First-principles data

formula & system & theory & remark & net charge on the attacked Si by Bader partitioning [e] & net Bader charge on the departing O [e] & atoms-in-molecules (AIM) net charge of the molecule's nitrogen [e] & transferred-H Bader charge [e] \\
\hline
vitreous SiO2 & reaction Si-O + NH3 → Si-NH2 + H-O of one molecule with one Si-O bond, in the activated complex for reaction at Si in 4-fold O coordination, cleaving a typical 1.61 Å bond to O that links 2 Si at an angle of 158° & r²SCAN+rVV10 & a learned potential made the glass & 3.21 & -1.51 & -1.52 & 0.57 \\